{"formula": "Cs2PdBr3Cl", "sg": "Cmc21", "xc": "r2SCAN+rVV10", "cell volume per atom [Å³/atom]": 34.6}
{"formula": "La3TaBi2As3", "sg": "P63/mcm", "xc": "r2SCAN", "cell volume per atom [Å³/atom]": 27.1}